First-principles data

HSE06 predicts that an O vacancy with added 2 F near the interface of nitrided SiO2 on the polar faces of 4H-SiC (0.9 Å into the amorphous SiO2 from interface 1, the Si face, (0001), of 4H-SiC against nitrided SiO2) (remark: one site in one model) has a net spin magnetic moment in charge state 0 of 0.00 μB. HSE06 gives O-deficient site (V_O) with 2 F added, close to the monoclinic HfO₂(001)/a-SiO₂ interface (1.5 Å into the monoclinic HfO2 from interface 1) (remark: one site in one model) a net spin magnetic moment in charge state -1 of 1 μB and a largest atomic Hirshfeld spin population, on Hf, charge state -1 of 0.58 μB.